{"formula": "monoclinic zirconium(IV) oxide", "sg": "#14", "case": "defect pair of F at the O position and Ti at the Zr position, charge 0, spin 1/2, on the O site with 3 Zr at a mean 2.09 Å, about C1 symmetry, nucleus: Zr with 7 O at 2.07 to 2.26 Å, 3.41 Å from the atom with the most spin", "xc": "DD-PBE0 on HSE06 geometries", "remark": "not checked against measurements", "quadrupole interaction constant eQV_zz/h for zirconium-91 [MHz]": -20.2}